Calculations on the reaction HBr* → Br* + H* on Al-terminated D023-ZrAl3(110) with rev-vdW-DF2 yield a Br-H distance in the transition state (breaking bond) of 1.58 Å, a magnitude of the transition state's imaginary frequency (rigid slab) of 129 cm-1, a net Bader charge on the adsorbate in the transition state of -0.33 e and a zero-point correction to the forward barrier of -0.06 eV.